| crystal | symmetry | system | functional | remark | result |
|---|---|---|---|---|---|
| Zr3Te | - | (110) film, about 10 Å thick | HSE06 | - | work function Φ 3.75 eV |
| β-NaFeO2-type MgSiN2 | - | beryllium atom occupying a magnesium lattice site, site fraction 1/8 | LDA | doubtful: it includes the strain energy of another functional's geometry | substitution energy 0.54 eV |
| Sc3PtNi2 | P4/mmm | (110) surface, 9.0 Å film | PBEsol | - | density of states within about 0.2 eV of the Fermi energy 0.593 states/eV per atom |
| Si5CGe4 | Cm | - | r²SCAN | - | density of states within about 0.4 eV of the Fermi energy 0.043 states/eV per atom |
| CsRbAuP | Ama2 | - | r2SCAN+D4 | - | E_form -0.54 eV per atom |
| Cs2ThI6 | P-3m1 | bromine atom occupying an iodine lattice site, site fraction 1/18 | TM | - | calculated width of the largest electronic gap close to EF 3.272 eV; calculated electronic gap between occupied and empty levels 3.272 eV |
| WIr2In | P4/mmm | - | SevenNet-0 (machine-learned potential) | without LO-TO splitting | highest-frequency Γ mode without LO–TO splitting 162 cm⁻¹ |
| ZrSnSe4 | P-1 | - | HSE06+D3(BJ) | - | volume 24.8 Å3/atom |
| Y5As3 | P63/mcm | Sc substituting for Y (15-fold site), 1 in 20 | r²SCAN | - | density of states within about 0.4 eV of the Fermi energy 0.667 states/eV per atom |
| Zr2Ni2Sb(100) | P4/mbm | 10.2 Å slab | PBEsol | - | E_surf 1.86 J m⁻² |
| Ba2PtAl2 | R-3m | (11-20) surface, 6.4 Å film | PBEsol | - | density of states within about 0.2 eV of the Fermi energy 0.940 states/eV per atom |
| Au2Cu2Sn | P4/mbm | (100) surface, 13.8 Å film | LDA | - | density of states within about 0.2 eV of the Fermi energy 0.334 states/eV per atom |
| Sr6Zn5Al | Cmmm | - | r²SCAN | - | a-axis length 5.485 angstrom; b-axis length 16.50 angstrom; c-axis lattice parameter 7.870 angstrom; ρ 4.100 g/cm3; mean distance to the closest neighbouring atom 3.333 angstrom; shortest nearest-neighbor distance 3.292 angstrom |
| Ti4Nb2CN5 | C2/m | - | PBEsol+DMFT | - | maximum long-time d-shell magnetic moment in the paramagnetic phase 0.081 μB; largest instantaneous d-shell moment m_inst 1.616 μB |
| Zr3N4 | R-3m | neutral zirconium-site vacancy (6-fold site), 28-site supercell, μ_N at the N-rich limit | PBEsol | doubtful | formation enthalpy 6.43 eV |
| Na2NiVF7 | Imma | neutral nickel-site vacancy, 44-atom host supercell | PBEsol | not the ground state | calculated electronic gap between occupied and empty levels 0.000 eV |
| Hf4Co2CuRh | P4/mmm | - | MS-PBEl | - | calculated energy gap 0.00 eV |
| W2NiP3 | C2/m | (100) surface, 12.1 Å film | PBEsol | - | E_surf 2.10 J m⁻² |
| WSTe | - | nanosheet | optB86b-vdW | - | calculated width of the largest electronic gap close to EF 1.278 eV; calculated electronic gap between occupied and empty levels 1.278 eV |
| A15 V3Ge | - | copper atom occupying a vanadium lattice site, site fraction 1/24 | r2SCAN+rVV10 | - | substitution energy 0.64 eV |
| Ga3Al2B3P8 | P222 | germanium atom occupying a gallium lattice site (site 2 of 2), site fraction 1/6 | HSE06 | doubtful: it includes the strain energy of another functional's geometry | substitution energy 1.76 eV |
| HfNi4Au | F-43m | palladium atom occupying a nickel lattice site, site fraction 1/16 | LDA | - | density of states within about 0.4 eV of the Fermi energy 0.736 states/eV per atom |
| ZnTiN2 | I-42d | P substituting for N, 1 in 16 | HSE06 | - | a-axis length 4.651 angstrom; c-axis lattice parameter 9.188 angstrom; average distance from the dopant site to its 4 nearest neighbors 2.287 angstrom; relative change in volume per atom 3.666 % |
| wurtz-stannite Cu2ZnSiS4 | - | bismuth atom occupying a zinc lattice site, site fraction 1/4 | r²SCAN | - | cell spin magnetic moment 1 μB; maximum spin magnetic moment on a single atom 0.295 μB |
| BaRuSbO6 | P312 | - | r²SCAN | - | a-axis length 5.277 angstrom; c-axis lattice parameter 5.776 angstrom |
| Sr2Sn | - | (001)-cut slab, around 10 angstroms thick, outermost strontium swapped out for barium | r²SCAN | - | conduction band minimum below the vacuum level 1.90 eV |
| V2Mn3CoSi2 | R3m | - | LDA | - | density of states within about 0.4 eV of the Fermi energy 0.573 states/eV per atom |
| Mg2Pt4Pd2B | - | (101)-cut slab, around 9 Å thick, {111} surface in the parent cubic setting, substitutional Ag on the outermost Mg sites | HSE06 | - | calculated energy gap 0.00 eV |
| RbC2O2 | P-1 | - | PBEsol | doubtful: it relaxed to a cell whose proportions differ from the given one's by over 8% | calculated width of the largest electronic gap close to EF 2.631 eV; calculated electronic gap between occupied and empty levels 2.631 eV |
| LaHO2 | P2_1/m | - | MACE-MPA-0+D3(BJ) (machine-learned potential) | - | volume 13.4 Å3/atom |
| La5CS4 | - | (110) film, about 13 Å thick ({210} on the underlying cubic axes) | PBEsol | - | work function Φ 2.48 eV |
| CaHgBr2 | R-3m | (11-20) surface, 18.7 Å film | HSE12s+SOC | doubtful: the result may owe much to the strain of another method's geometry | conduction band minimum below the vacuum level 2.55 eV |